- monoclinic Pd$_{3}$Cu$_{2}$Au$_{2}$ (C2/m, monoclinic): r2SCAN meta-GGA cell volume per atom 15 Å3/atom
- tetragonal SrLaCu$_{2}$AmO$_{6}$ (I4mm, tetragonal): r2SCAN meta-GGA d$_{NN}$(Cu–O) 1.92 Å, d$_{NN}$(La–O) 2.22 Å, d$_{NN}$(Am–O) 2.42 Å, d$_{NN}$(Sr–O) 2.44 Å
- monoclinic K$_{2}$CeMgTe$_{4}$ (P2/m, monoclinic): r2SCAN+rVV10 energy separation between the two highest valence bands 0.04 eV
- monoclinic Rb$_{3}$La$_{2}$NpSe$_{6}$ (C2/m, monoclinic), neptunium-237 Mössbauer spectra: r2SCAN+rVV10 isomeric shift of Np referred to NpAl$_{2}$ 24 mm/s